Calculated properties

According to r²SCAN, lithium gallosilicate bromide sodalite (Ga₃Li₄Si₃O₁₂Br) has a vibrational free energy at 50 K of 83 meV/atom, a vibrational free energy at 100 K of 81 meV/atom, a vibrational free energy at 200 K of 73 meV/atom, a vibrational free energy at 298 K of 59 meV/atom, a vibrational free energy at 600 K of -18 meV/atom and a vibrational free energy at 1000 K of -173 meV/atom.

According to r2SCAN+U, rhombohedral CaVC₂O₆ in No. 148 has a vibrational free energy at 50 K of 104 meV/atom, a vibrational free energy at 100 K of 103 meV/atom, a vibrational free energy at 200 K of 96 meV/atom, a vibrational free energy at 298 K of 83 meV/atom, a vibrational free energy at 600 K of 11 meV/atom and a vibrational free energy at 1000 K of -132 meV/atom.

According to r²SCAN, orthorhombic BiBaO₂I in No. 63 has a vibrational free energy at 50 K of 36 meV/atom, a vibrational free energy at 100 K of 30 meV/atom, a vibrational free energy at 200 K of 8 meV/atom, a vibrational free energy at 298 K of -25 meV/atom, a vibrational free energy at 600 K of -165 meV/atom and a vibrational free energy at 1000 K of -410 meV/atom.

According to r²SCAN, A15 SnZr₃ has a vibrational free energy at 50 K of 23 meV/atom, a vibrational free energy at 100 K of 18 meV/atom, a vibrational free energy at 200 K of -6 meV/atom, a vibrational free energy at 298 K of -41 meV/atom, a vibrational free energy at 600 K of -193 meV/atom and a vibrational free energy at 1000 K of -455 meV/atom.

At the r²SCAN level, monoclinic cobalt monogermanide shows a vibrational free energy at 50 K of 36 meV/atom, a vibrational free energy at 100 K of 34 meV/atom, a vibrational free energy at 200 K of 19 meV/atom, a vibrational free energy at 298 K of -7 meV/atom, a vibrational free energy at 600 K of -127 meV/atom and a vibrational free energy at 1000 K of -346 meV/atom.

According to r²SCAN, Rb2HgO2 in I4/mmm has a vibrational free energy at 50 K of 32 meV/atom, a vibrational free energy at 100 K of 26 meV/atom, a vibrational free energy at 200 K of 0.0 meV/atom, a vibrational free energy at 298 K of -36 meV/atom, a vibrational free energy at 600 K of -188 meV/atom and a vibrational free energy at 1000 K of -447 meV/atom.

At the r2SCAN+U level, rhombohedral Ni₄ZnO₈ in No. 166 shows a vibrational free energy at 50 K of 79 meV/atom, a vibrational free energy at 100 K of 78 meV/atom, a vibrational free energy at 200 K of 72 meV/atom, a vibrational free energy at 298 K of 60 meV/atom, a vibrational free energy at 600 K of -9 meV/atom and a vibrational free energy at 1000 K of -156 meV/atom.

At the r²SCAN level, hexagonal AlBa₃N₃ in No. 176 shows a vibrational free energy at 50 K of 46 meV/atom, a vibrational free energy at 100 K of 42 meV/atom, a vibrational free energy at 200 K of 24 meV/atom, a vibrational free energy at 298 K of -4 meV/atom, a vibrational free energy at 600 K of -127 meV/atom and a vibrational free energy at 1000 K of -348 meV/atom.